Simulation summary

Crystal & Case & Method & Remark & Lower bound on log10(r$_{uptake}$ on Ru(0001) / r$_{uptake}$ on SiOCH) at 150 °C & Upper estimate of log10 of the uptake rate on Ru(0001) relative to SiOCH at 150 °C \\
\hline
bare Ru(0001) surface versus a methylated amorphous SiO$_2$ surface used to model SiOCH, with 2.8 Si-CH$_3$ and 1.4 OH per nm² & initial uptake of (2,4-dimethylpentadienyl)(ethylcyclopentadienyl)ruthenium after the inhibitor acetic acid (100 Pa; a layer with a one-molecule gap in each cell wherever it stays, which leaves SiOCH with none), P$_{prec}$ = 10 Pa & transition-state theory on optB88-vdW//r2SCAN+rVV10 (no better than guessing on published processes) & r2SCAN+rVV10 missed its lab check on sticking probabilities; first steps on ideal surfaces, not a film's selectivity; one patch of a glass that a learned potential made; the limits are for a further step that takes 1 s or no time; the slab may have a lower form; this approach missed its lab check on selectivity; uptake on Ru(0001) is rough; uptake on SiOCH may be too low & -9.0 & -7.5 \\